Simulation summary

Within r2SCAN meta-GGA, Sc6Co2Ga (Immm) is found to have a formation enthalpy of -0.30 eV atom⁻¹.